DFT results

Compound  Space group  Case  Functional  DMFT bandgap Eg in the PM phase [eV]  m*/m_band (DMFT)  γ_DMFT per f.u. [mJ/(mol K²)]  Maximum persistent local moment μ_loc (one Cartesian component, paramagnetic DMFT) [μB]  Largest single-axis instantaneous local moment from dynamical mean-field theory [μB]
La-Ni-Au compound LaNi3Au2  P6/mmm, No. 191  double counting: fixed, bands: pbesol, kelvin: 600  PBEsol+DMFT at 600 K with a fixed double counting, paramagnetic  0.0  1.67  18.1  0.17  1.01